Task: estimate the r²SCAN result for rhombohedral Hg4STe3 (space group R3m).
Answer: mass density 7.645 g/cm^3, mean NN distance 2.739 Å, a-axis length 4.540 Å, cell length c 44.43 Å and ⟨dNN⟩ (Hg site, 4-fold coordination) 2.783 Å

Q: What does GGA-PBEsol give for orthorhombic HfZrO4 (space group Pmn2_1)?
A: The formation energy is -3.5 eV/atom.